Calculated properties

compound	case	functional	remark	result
InGaZnO$_{4}$ with an amorphous structure	In atom (bonded to 6 O at 2.09 to 2.23 Å), quenched, defect-free, sample ID 6	r²SCAN with semicore states	such values missed their lab check, which had only other elements; a learned potential made the glass	C_Q(¹¹⁵In) 148 MHz
amorphous In-Ga-Zn-O (In:Ga:Zn = 3:1:2)	In atom (bonded to 6 O at 2.13 to 2.56 Å), quenched, defect-free, sample ID 3	r2SCAN	such values missed their lab check, which had only other elements; a learned potential made the glass	C_Q(¹¹⁵In) 185 MHz; asymmetry parameter η of the electric field gradient tensor 0.29